DFT results

formula  symmetry  system  theory  remark  result
Mg2Nb2O7  C2/m, no. 12  (010) surface, 8.7 Å slab  GGA-PBEsol  -  electron affinity χ 3.37 eV
CoFe4Zr5  P4/mmm, no. 123  (110) surface, 4.4 Å slab  GGA-PBEsol  -  D(E) averaged from about 0.2 eV below to about 0.2 eV above E_F 1.256 states/eV per atom; spin polarisation near the Fermi level -45.88 %; largest on-site spin moment 1.597 μ_B
Ni3Ru5  P-6m2, no. 187  (11-20) surface, 6.6 Å slab  HSE06 hybrid DFT  -  calculated VBM–CBM gap 0.00 eV
Cl2PdSe6  P21/c, no. 14  neutral antisite chlorine on the palladium sublattice (Cl_Pd), 36-atom simulation cell  r2SCAN+rVV10  -  mean outward relaxation of the nearest neighbours around the defect 0.369 Å; maximum displacement of a host atom from its unrelaxed position 0.844 Å
AsGa3In2Sb4  Imm2, no. 44  (100) surface, 8.7 Å slab  vdW-DF3-opt1  doubtful: it includes the strain energy of another functional's geometry  γ_surf 0.55 J m-2
HfMoRhZr  F-43m, no. 216  neutral antisite rhodium on the zirconium sublattice (Rh_Zr), 32-atom simulation cell  SCAN+rVV10  -  D(E) averaged from about 0.4 eV below to about 0.4 eV above E_F 0.659 states/eV per atom
PtNi3  R-3m  (11-20) surface, 5.2 Å film  HSE06 hybrid DFT  -  calculated VBM–CBM gap 0.00 eV
BaPtTe  P63/mmc  (11-20) surface, 9.2 Å film  SevenNet-l3i5 (machine-learned potential)  -  γ_surf 0.42 J m-2
Pt8V  I4/mmm, no. 139  (110) surface, 17.6 Å slab  GGA-PBEsol  -  γ_surf 2.08 J m-2
C2CuGaNb4  P-6m2, no. 187  (11-20) surface, 4.7 Å slab  GGA-PBEsol  -  γ_surf 2.69 J m-2
Mo4W5  -  (100) surface slab, ~9 Å thick  HSE06 hybrid DFT  -  calculated VBM–CBM gap 0.00 eV
GeSiSn2  P-3m1, no. 164  -  r2SCAN meta-GGA  -  calculated VBM–CBM gap 0.00 eV
In2Pd9Sb  P4/mmm, no. 123  silver at the indium position (Ag_In), site fraction 1/8  GGA-PBEsol  -  D(E) averaged from about 0.4 eV below to about 0.4 eV above E_F 0.661 states/eV per atom
Ag4AlAuCu3  Cm, no. 8  -  HSE06 hybrid DFT  -  D(E) averaged from about 0.4 eV below to about 0.4 eV above E_F 0.242 states/eV per atom; E_mix (ref. Ag4Au4Al and Cu4Ag4Al, both Cm) -10.54 meV/atom
Al4CuLa2Pd3  P-4m2, no. 115  -  HSE06 hybrid DFT  -  D(E) averaged from about 0.4 eV below to about 0.4 eV above E_F 0.592 states/eV per atom
NbCo2Al3  P4/mmm  neutral Nb-on-Al antisite (8-fold site), 24-atom cell  r2SCAN meta-GGA  -  D(E) averaged from about 0.4 eV below to about 0.4 eV above E_F 0.526 states/eV per atom